a-GaZnO (Ga:Zn = 5:1), Ga atom (bonded to 4 O; 2.90 Å from the defect) at interstitial H (charge +1; as a hydroxyl; nearest metals Ga at 2.3 Å, Ga at 2.4 Å, Ga at 2.7 Å, Ga at 2.9 Å and Ga at 3.1 Å); r2SCAN (remark: such values missed their lab check; a learned potential made the glass; the sign means little, as η is near 1); C_Q (e²qQ/h) of ⁷¹Ga -24.2 MHz; quadrupolar asymmetry parameter η_Q 0.93